Computed values

* aqueous [Ni(H2PO2)(H2O)5]⁺, octahedral, triplet, ligand bound by 1 O; ligand, in any protonation state: hypophosphite: ωB97M-V/SMD//B3LYP-D4 with no outer waters IAO net charge q(Ni) 1.40 e, net charge on the H2PO2 ligand from IAO population analysis -0.78 e, average net charge per water ligand from IAO population analysis 0.07 e, charge of the most positive hydrogen atom in the intrinsic atomic orbital basis 0.434 e, unpaired spin population on the Ni atom 1.78
* [Ni(C3H5NO2S)(H2O)3] dissolved in water, octahedral, triplet, ligand bound by 1 amine N, 1 carboxyl O and 1 thiol S; ligand, in any protonation state: L-cysteinate: ωB97M-V/SMD//B3LYP-D4 with no outer waters IAO net charge q(Ni) 1.28 e, intrinsic atomic orbital charge on the L-cysteinate ligand -1.50 e, average net charge per water ligand from IAO population analysis 0.07 e, charge of the most positive hydrogen atom in the intrinsic atomic orbital basis 0.429 e, unpaired spin population on the Ni atom 1.70
* [Ni(C4H4NO2)(H2O)5]⁺ in aqueous solution, octahedral, triplet, ligand bound by 1 amide N; ligand, in any protonation state: succinimidate: ωB97M-V/SMD//B3LYP-D4 with no outer waters IAO net charge q(Ni) 1.38 e, intrinsic atomic orbital charge on the succinimidate ligand -0.64 e, average net charge per water ligand from IAO population analysis 0.05 e, charge of the most positive hydrogen atom in the intrinsic atomic orbital basis 0.432 e, unpaired spin population on the Ni atom 1.77
* [Ni(C2H2N3)(H2O)5]⁺ in aqueous solution, octahedral, triplet, ligand bound by 1 ring N; ligand, in any protonation state: 1,2,3-triazole: ωB97M-V/SMD//B3LYP-D4 with no outer waters IAO net charge q(Ni) 1.38 e, intrinsic atomic orbital charge on the 1,2,3-triazole ligand -0.73 e, average net charge per water ligand from IAO population analysis 0.07 e, charge of the most positive hydrogen atom in the intrinsic atomic orbital basis 0.435 e, unpaired spin population on the Ni atom 1.76